DFT results

Calculations on an In atom (bonded to 7 O; to 6 O without the defect; 3.46 Å from the defect) at an O vacancy (charge +2; the missing O was bonded to 1 In, 1 Ga and 1 Zn; nearest metals In at 2.2 Å, Ga at 2.5 Å, Zn at 2.7 Å, Zn at 2.7 Å and In at 3.5 Å) in a-InGaZnO (In:Ga:Zn = 3:2:1) with HSE06 on r2SCAN geometries (remark: such values missed their lab check, which had only other elements; a learned potential made the glass) yield a ¹¹⁵In NMR quadrupolar coupling parameter C_Q of 142 MHz.
With TASK on r2SCAN geometries, we obtain for bulk ZnTe (F-43m) in which 3.12% of the tellurium sites are occupied by bromine (impurity density 5.6×10²⁰ cm⁻³) (ordered neutral dopants, r2SCAN+rVV10 lattice parameters of the pristine host, spin-orbit coupling neglected) (remark: the same calculation in HSE06 missed its lab check) a computed doping-induced change in the separation of the host-like conduction and valence band edges of -0.170 eV.
With transition-state theory on rev-vdW-DF2 with r2SCAN+rVV10's prefactor, we obtain for a single Fe adatom on bare CoSi2(111), ending in a Si-Co-Si trilayer (remark: the same calculation in r2SCAN+rVV10 missed its lab check on barriers) a hop frequency per pathway in the easiest direction at 25 °C of 5.5e-17 s⁻¹, a hop frequency per pathway in the easiest direction at 100 °C of 4.1e-11 s⁻¹, a hop frequency per pathway in the easiest direction at 250 °C of 0.00020 s⁻¹ and a hop frequency per pathway in the easiest direction at 400 °C of 1.0 s⁻¹.
Calculations on an O atom (bonded to 2 In and 1 Zn; 3.51 Å from the defect) at an O vacancy (charge +2; the missing O was bonded to 2 Ga and 2 Zn; nearest metals Ga at 2.1 Å, Zn at 2.2 Å, Zn at 2.3 Å, Ga at 2.4 Å and In at 3.4 Å) in amorphous InGaZnO₄ quenched at 3 K/ps with r2SCAN (remark: such values missed their lab check; a learned potential made the glass) yield a ¹⁷O C_Q of 5.35 MHz and an asymmetry ηQ of the quadrupole coupling tensor of 0.43.
With TASK on r2SCAN geometries, we obtain for GaN (P63mc) with Pb on 6.25% of the Ga sites (2.7×10²¹ cm⁻³) (periodic array of neutral dopants, at the undoped r2SCAN lattice, no spin-orbit coupling) (remark: not checked against measurements; its carriers are neither clearly free nor bound) a magnetic moment per dopant atom of 0.62 Bohr magnetons, a Pb magnetic moment of 0.15 Bohr magnetons and a spin moment on the atoms adjacent to Pb of 0.41 Bohr magnetons.
Calculations on the reaction SnI3* + F* + SiI4(g) → SnI4* + SiFI3(g) at a top Sn atom (originally bonded to 6 F) on SnF4(001) (1.65 nm² cell) with HSE06-D3(BJ)//r2SCAN+rVV10 (remark: not checked against measurements; a state may be metastable) yield a reaction energy of the ligand uptake step of -0.83 eV.
With ωB97M-V/SMD//B3LYP-D4, we obtain for bond-breaking attack by aqueous HF, with HCl present, on the Si–O bond of the low-k SiOCH model cluster Si(CH₃)₂(OH)–OSiH₃ (associative mechanism, 3 additional explicit waters, preformed etchant complex at 1 mol/L) (remark: this method missed its lab check; the change with temperature is unreliable) a largest free energy barrier at 80 °C measured from the reactants or any preceding minimum of 68.6 kJ/mol and a base-10 logarithm of the per-bond Eyring rate in s⁻¹ at 80 °C and a pre-associated etchant concentration of 1 mol L⁻¹ of 2.7.
Calculations on perovskite PbTiO₃:Zr (6 Zr_Ti per 8 f.u.) (one SQS realization, cell and ions fully relaxed at 0 GPa, Cc, axes apc ≤ bpc ≤ cpc) with LDA (remark: the same calculation in PBEsol on the r2SCAN+rVV10 structure missed its lab check) yield an electronic contribution to the permittivity along a of 6.61, a high-frequency dielectric constant along b of 6.61 and a high-frequency dielectric constant along c of 6.51.
With r2SCAN+rVV10 on rescaled r2SCAN geometries, we obtain for the V_Nb–O complex in NbSi₂ (No. 180) (remark: not checked against measurements) a log10 of the vacancy concentration per host atom required to trap 50% of the O at 100 °C of -22.5, a log10 of the vacancy concentration per host atom required to trap 50% of the O at 400 °C of -12.8 and a log10 of the vacancy concentration per host atom required to trap 50% of the O at 800 °C of -8.3.
Calculations on the aqueous cleavage of the Si-Si bond of Si(OH)F-Si on an edge of a ten-atom cage cut from silicon and capped with H, as on a (100) face (a cluster model of silicon) by OH⁻ with N(CH3)4⁺ (3 further explicit waters, etchant at 1 mol/L, its parts already together, associative path) with B3LYP-D4/C-PCM (remark: this method missed its lab check) yield a ΔG(lower → upper point) at T = 25 °C using the barrier-determining pair from ωB97M-V of 63.4 kJ/mol.
With optB88-vdW//rev-vdW-DF2, we obtain for SiBr₂I₂ adsorbate on the Si-terminated (021) surface of ZrSi₂ (axis setting c < a < b) (remark: the same calculation in rev-vdW-DF2 missed its lab check on binding energies; some starts fell apart, so it may be short-lived) a ΔG_ads (harmonic approximation, 200 °C, 10 Pa) of 0.37 eV, a ΔG_ads (harmonic approximation, 300 °C, 10 Pa) of 0.63 eV and a ΔG_ads (harmonic approximation, 400 °C, 10 Pa) of 0.89 eV.
With RPBE//rev-vdW-DF2, we obtain for Ta(CH2) adsorbed on N-terminated ε-TaN(10-11) (remark: the same calculation in rev-vdW-DF2 missed its lab check) a formation energy referenced to solid Ta and gas-phase CH₄ and H₂ of 1.74 eV.
Calculations on a Zn atom (bonded to 3 O and 1 H; to 4 O without the defect; 1.79 Å from the defect) at an O vacancy holding one H (charge -1; as H on metal; the missing O was bonded to 1 In and 2 Zn; nearest metals Zn at 1.2 Å, In at 1.8 Å, Zn at 2.0 Å, Zn at 3.2 Å and Zn at 3.3 Å) in a-InGaZnO (In:Ga:Zn = 2:1:3) with LAK on r2SCAN geometries (remark: such values missed their lab check; a learned potential made the glass; it may ionize in a larger cell; metals trap two of the electrons, and in HSE06 such forms are almost never as stable as charge +1) yield a ⁶⁷Zn quadrupole coupling C_Q (eQV_zz/h) of -19.0 MHz.
With ωB97X-D3(BJ), we obtain for the gas-phase abstraction pathway from SiCl(CH₃)₃ + CH₃ to SiCl(CH₂)(CH₃)₂ + CH₄ a ΔS_rxn at 298 K and 1 bar of 8.7 J/(mol K) and a ΔZPVE from reactants to products of 3.9 kJ/mol.
With PBEsol ΔSCF on r2SCAN+rVV10 geometries, we obtain for a C atom (in C5H5Co; bonded to H, 2 C and Co; one of 5 alike) of the adsorbed product of the step Co(C5H5)(CO)* → Co(C5H5)* + CO* (earlier: CoCp(CO)2 dissociates at its bond to CO) on bare (111)-oriented aluminum surface (θ = 0.91 nm⁻²) (remark: its lab check passed, but had no case like this; the product may have lower forms) an EB(C 1s) (EF = 0, calibrated to one experimental line) of 284.61 eV.
Calculations on a single Cu adatom on one layer of pseudomorphic Ru on Ta(110) with transition-state theory on r2SCAN+rVV10 (remark: not checked against measurements; the slab's magnetism may be an artefact; the clean slab's structure differs between functionals; the added element's arrangement is assumed; the prefactor is assumed, and may be tenfold off) yield an exchange rate per path with a surface atom at 25 °C of 770 s⁻¹, an exchange rate per path with a surface atom at 100 °C of 95000 s⁻¹, an exchange rate per path with a surface atom at 250 °C of 2.5e+07 s⁻¹ and an exchange rate per path with a surface atom at 400 °C of 5.7e+08 s⁻¹.